{"formula": "ZrSe1.125S1.875", "sg": "P21/m", "case": "random alloy", "xc": "HSE06", "Eg to the CB edge at the BZ-boundary k-point (0.5, 0, 0) [eV]": 1.79, "Eg to the CB edge at the BZ-boundary k-point (0.5, 0, −0.5) [eV]": 1.83}
{"formula": "Hf0.75Zr0.25Se3", "sg": "P2_1/m, #11", "case": "random solid solution", "xc": "HSE06", "Eg to the CB edge at the BZ-boundary k-point (0.5, 0, −0.5) [eV]": 1.03, "Eg to the CB edge at the BZ-boundary k-point (0, 0, 0.5) [eV]": 1.33}
{"formula": "Bi3SbGeTe7", "sg": "P-3m1", "case": "random alloy", "xc": "HSE06", "L-valley energy gap measured from the VBM [eV]": 1.03, "separation between the VBM and the conduction-band edge close to wave vector (0.34, 0, 0.32) [eV]": 1.09, "separation between the VBM and the conduction-band edge close to wave vector (0, 0.15, 0.13) [eV]": 1.13}
{"formula": "Pb0.743Ge0.257Te", "sg": "Fm-3m, #225", "case": "random solid solution", "xc": "HSE06", "remark": "The cell didn't keep the structure that is given, since the atoms of one kind of site moved 0.10 Å together, so its values are those of a distorted form", "separation between the VBM and the conduction-band edge close to wave vector (0.47, 0.47, 0.33) [eV]": 1.39}
{"formula": "SrW0.25Mo0.75O4", "sg": "I4_1/a, #88", "case": "random solid solution", "xc": "HSE06", "separation between the VBM and the conduction-band edge close to wave vector (0.36, 0.54, 0) [eV]": 5.57}
{"formula": "Al0.923B0.077As", "sg": "F-43m", "case": "random alloy", "xc": "HSE06", "separation between the VBM and the conduction-band edge close to wave vector (0.78, 0, 0) [eV]": 2.25}
{"formula": "Sc0.625Y0.375AlO3", "sg": "Pnma", "case": "random alloy", "xc": "HSE06", "separation between the VBM and the conduction-band edge close to wave vector (0, 0, 0.27) [eV]": 6.66, "separation between the VBM and the conduction-band edge close to wave vector (0, 0.43, 0) [eV]": 6.67, "Eg to the CB edge at the BZ-boundary k-point (0, 0.5, 0.5) [eV]": 6.69, "separation between the VBM and the conduction-band edge close to wave vector (0, 0, 0.13) [eV]": 6.72, "separation between the VBM and the conduction-band edge close to wave vector (0.33, 0, 0) [eV]": 6.75, "Eg to the CB edge at the BZ-boundary k-point (0.5, 0, 0) [eV]": 6.81}
{"formula": "CuBSSe", "sg": "I-42d, #122", "case": "random solid solution", "xc": "HSE06", "separation between the VBM and the conduction-band edge close to wave vector (0.23, 0, 1) [eV]": 2.70, "separation between the VBM and the conduction-band edge close to wave vector (0.63, 0, 0) [eV]": 2.83}
{"formula": "Ge0.75Sn0.25S", "sg": "Pnma", "case": "random alloy", "xc": "HSE06", "band gap to the lowest conduction state at the zone centre (Γ) [eV]": 1.73, "separation between the VBM and the conduction-band edge close to wave vector (0, 0.48, 0.09) [eV]": 1.81, "separation between the VBM and the conduction-band edge close to wave vector (0, 0.38, 0.22) [eV]": 1.81}
{"formula": "PdSSe", "sg": "Pbca, #61", "case": "random solid solution", "xc": "HSE06", "separation between the VBM and the conduction-band edge close to wave vector (0.29, 0.36, 0) [eV]": 0.95}
{"formula": "Ga0.933B0.067P", "sg": "P63mc", "case": "random alloy", "xc": "HSE06", "separation between the VBM and the conduction-band edge close to wave vector (0.45, 0, 0.33) [eV]": 2.19}
{"formula": "ZnSn0.25Si0.75As2", "sg": "I-42d, #122", "case": "random solid solution", "xc": "HSE06", "separation between the VBM and the conduction-band edge close to wave vector (0.06, 0, 1) [eV]": 1.77, "Eg to the CB edge at the BZ-boundary k-point (0.5, 0.5, 0) [eV]": 1.79}